Simulation summary

formula, space group, case, theory, remark, result
wolframite-type gallium niobate, -, -, WC, doubtful: it includes the strain energy of another functional's geometry, E_f -2.54 eV atom⁻¹
Hf2IrO8Ta, "Cmm2, no. 35", -, r2SCAN+rVV10, -, calculated minimum direct band gap 1.316 eV
GeSSe, P-3m1, -, rVV10, -, E_f -0.16 eV atom⁻¹
tungsten trioxide, "P21/c, no. 14", "+3.6% shear, axes [001] and [010]", r2SCAN+SOC, -, E(ε) − E(0) 2.798 meV atom⁻¹; τ 1.826 GPa
BrClI6Mg4, "Cm, no. 8", -, CAM-B3LYP, -, calculated Eg 7.22 eV
CdF6SrZn, "P312, no. 149", under biaxial strain of +1% in the (0001) plane, DFT (r2SCAN), without LO-TO splitting, ω_max(Γ) 427 1/cm
NiIn2, Fm-3m, -1% biaxial strain in the (001) plane, vdW-DF3-opt1, -, calculated Eg 0.00 eV
Pt2S3Se3Ti, "P3m1, no. 156", under biaxial strain of -4.5% in the (0001) plane, rVV10, without LO-TO splitting, ω_max(Γ) 346 1/cm